Computed values

Crystal & Case & Method & Remark & Result \\
\hline
transition state of the gas-phase oxygen transfer Rh(C2H4)2(acac) + N2O → RhO(C2H4)2(acac) + N2 & singlet path; acac: acetylacetonate & ωB97X-D3(BJ) & spin-contaminated & breaking nitrogen–oxygen bond distance 1.59 angstrom; N-O Mayer bond order (breaking bond) 0.64; d(Rh–O) of the forming bond 2.12 angstrom; Mayer bond order of the incipient Rh···O bond 0.65 \\
first-order saddle point of the gas-phase OAT reaction Pt(CH$_{3}$)$_{2}$(CO) + N$_{2}$O -> PtO(CH$_{3}$)$_{2}$(CO) + N$_{2}$ & S = 0 pathway & ωB97X-D3(BJ) & - & breaking nitrogen–oxygen bond distance 1.66 angstrom; N-O Mayer bond order (breaking bond) 0.49; d(Pt–O) of the forming bond 1.97 angstrom; Mayer bond order of the incipient Pt···O bond 0.80 \\